Calculated properties

With PBEsol ΔSCF on r2SCAN+rVV10 geometries, we obtain for a surface O atom (bonded to H and Si, and to Nb of the adsorbate; donating an H bond to O; level with the adsorbate-free surface's top heavy atom) beside intact adsorbed NbF5 on α-cristobalite SiO2(101) with 4.9 single silanols per nm² (coverage 0.61 per nm²) (remark: its lab check passed, but had no case like this) a core-level O 1s binding energy (from the vacuum level of the adsorbate-free surface, calibrated to one measured line) of 539.52 eV and a core-level O 1s binding-energy shift (relative to the substrate's own line) of 1.58 eV.

Calculations on B replacing Si in 4H-silicon carbide (polytype 4H, total charge Q = -1, local symmetry C_3v) with RPBE at r2SCAN's lattice yield a mean distance from B to 4 C neighbours (for the defect's B) of 1.759 Å.

With ωB97M-V//r2SCAN+rVV10, we obtain for NH3 on fluorinated α-Al2O3(0001) with 15.3 bridging F/nm² (adsorbed without dissociation, 0.73/nm²) (remark: not checked against measurements) an adsorption energy (negative if bound) of -0.20 eV.

Calculations on a Cl atom (in ClH7HfN3Si; bonded to Si; accepting an H bond from N) of the adsorbed product of the step Hf-N-H* + SiH2Cl2 → Hf-N-SiH2Cl* + HCl (earlier: HfCl4 binds at N-H and loses Cl as HCl, then NH3 replaces the grafted group's Cl with NH2, releasing HCl (three times)) on β-Si3N4(0001) surface with 6.0 NH2 and 6.0 NH groups per nm² (adsorbed at a surface density of 0.67 × 10¹⁴ per cm²) with r2SCAN+rVV10 (remark: the product may have lower forms) yield a bond length Cl-Si of 2.36 Å, a hydrogen-bond length from H to its acceptor (accepted from N) of 2.59 Å and a height above the adsorbate-free surface's top heavy atom of 3.2 Å.

Calculations on the gas-phase dissociation Ge(SiCl3)Cl3⁻ → Ge(SiCl3)Cl2⁻ + Cl with ωB97M-V//ωB97X-D3(BJ) (remark: not checked against measurements) yield a dissociation energy at 0 K of 1.95 eV.

With DFT-r2SCAN, we obtain for the 11 O atoms (those within 4 Å of the defect) at interstitial H (charge -1; as H on metal; nearest metals Ga at 1.6 Å, Ga at 2.2 Å, Ga at 2.5 Å, Ga at 2.6 Å and Ga at 3.2 Å) in amorphous Ga2O3 (remark: not checked against measurements; a learned potential made the glass; usually not the lowest form at this charge; includes a lasting rearrangement of the glass; without the cell's charged background, about 0.2 eV higher per unit of positive charge) a mean initial-state O 1s binding-energy shift (relative to the same atoms without the defect) of -0.23 eV.

Calculations on an interstitial H atom close to the interface between SiO2 and 4H-SiC(1-100) (within amorphous SiO2, 0.9 Å off interface 1, attached to 1 O in charge state q = +1, to 1 O in charge state q = -1) with DFT-HSE06 (remark: one site in one model; a metastable level; the H stays a proton, with its electrons on the stack's own atoms; this method missed its lab check) yield a transition level above valence band of amorphous SiO2 (0/-1) of 3.83 eV and a transition level below conduction band of amorphous SiO2 (0/-1) of 3.64 eV.

Calculations on a surface Ru atom (bonded to H, 6 Al and 4 Ru, and to Si of the adsorbate; 0.1 Å above the adsorbate-free surface's top heavy atom; one of 2 alike) beside reacted SiH3 (split into SiH (on Ru) and 2 × H (on Ru)) on RuAl(110) (clean surface) (adsorbed at a surface density of 1.00 × 10¹⁴ per cm²) with r2SCAN on r2SCAN+rVV10 geometries (remark: other products may be lower) yield a Bader charge of Ru (ground state) of -1.85 e and a Bader charge of Ru (with the core hole, counting its charge) of -1.70 e.

With transition-state theory on RPBE//r2SCAN+rVV10, we obtain for the reaction SiHCl3(g) → SiHCl2* + Cl* (dissociative adsorption; SiHCl2 goes to the Ge atom and Cl to the Si atom) at the two atoms of one dimer (bare Si and bare Ge) on otherwise H-covered Si0.5Ge0.5(001)-2×1, strained to the lattice of Si (−2.0%) (2.36 nm² cell) (remark: r2SCAN+rVV10 missed its lab check on barriers; a barrierless path may exist; one random arrangement of the alloy) a log10 of the rate of crossing the barrier in s⁻¹ (from the gas at 1 Torr, per free site, 400 °C) of -4.1, a log10 of the rate of crossing the barrier in s⁻¹ (from the gas at 1 Torr, per free site, 600 °C) of -2.8, a log10 of the rate of crossing the barrier in s⁻¹ (from the gas at 1 Torr, per free site, 800 °C) of -2.0 and a log10 of the rate of crossing the barrier in s⁻¹ (from the gas at 1 Torr, per free site, 1000 °C) of -1.5.

Calculations on F replacing Se in cadmoselite (cadmium selenide) with DFT-HSE06 (remark: this method missed its lab check) yield a highest stable charge of 1 e and a lowest stable charge of 0.00 e.

With DFT-PBEsol, we obtain for randomly placed Al atoms on Zr sites in ZrN (zirconium nitride) (No. 225) (c = 5.8/100 per lattice site, or 12% relative to Zr sites only) a typical distance from Al to the nearest Al of 3.09 Å, a typical distance from Al to the nearest Zr of 3.14 Å, a typical distance from Al to the nearest N of 2.09 Å, a typical distance from Zr to the nearest Zr of 3.17 Å, a typical distance from Zr to the nearest N of 2.25 Å and a typical distance from N to the nearest N of 3.06 Å.

Calculations on the reaction Al(N(CH3)2)3* + Co(tmeda)Cl2* → Al(N(CH3)2)3Cl* + Co(tmeda)Cl* on Al/Co-terminated CoAl(110) (tmeda: tetramethylethylenediamine) with optB88-vdW//rev-vdW-DF2 (remark: the same calculation in rev-vdW-DF2 missed its lab check; close to its periodic image, so may depend on the cell's size; the barrier may be far too high, as the path may not begin at the reactant's lowest pose; no saddle, as the path falls straight to the products) yield an energy of the proposed path's top above the separately adsorbed reactants of 0.87 eV.

With rev-vdW-DF2, we obtain for the band of the bend of OH bonded to two Hf (the highest in wavenumber of 3 such; one mode per cell) at the reacting site after the step OH* + EtSH → SEt* + H2O on hydroxylated (-111) face of monoclinic-phase HfO2 with singly coordinated OH at 2.3 nm⁻² and bridging OH at 2.3 nm⁻² (computational cell 1.3 nm² in area) (remark: such values missed their lab check in r2SCAN+rVV10; the product may have lower forms) a harmonic wavenumber of 1042 cm-1.

Calculations on the reaction HfCp(NMe2)3 → Hf(C5H5)(NMe2)2* + NMe2* (HfCp(NMe2)3 = (cyclopentadienyl)tris(dimethylamido)hafnium) at a full inhibitor layer of C6H6 (bound by C6H6 → C6H5* + ½ H2; 2.7 per nm²) on bare (110) face of tungsten (10 Pa gas pressure, 1.48 nm² cell) with transition-state theory on rev-vdW-DF2//r2SCAN+rVV10 (remark: not checked against measurements; from a constrained structure, not a true saddle; the inhibitors move aside, over an unknown barrier; with estimated vibrations) yield a log10 of the rate constant of the reaction from the adsorbed state in s⁻¹ (250 °C) of -20.3.

With DFT-r2SCAN, we obtain for an O atom (bonded to 2 In and 1 Zn; 3.69 Å from the defect) at an O vacancy (charge 0; the missing O was bonded to 1 In, 1 Ga and 1 Zn; nearest metals Ga at 1.7 Å, Zn at 1.8 Å, In at 2.4 Å, Zn at 3.2 Å and In at 3.4 Å) in amorphous InGaZnO4 (remark: such values missed their lab check; a learned potential made the glass) a quadrupole coupling C_Q of ¹⁷O of 5.20 MHz and a field-gradient asymmetry η of 0.22.

With PBE0-D3(BJ)/SMD//B3LYP-D4, we obtain for the aqueous cleavage of the Si-Si bond of Si(SiH3)(CH3)(OH)-SiH3 (a cluster model of silicon with carbon) by water (3 additional explicit water molecules, pure water, direct pathway without an adduct, not the lowest path found) (remark: this method missed its lab check) a Gibbs energy barrier at 25 °C (largest rise from the reactants or any minimum reached first) of 109.8 kJ/mol.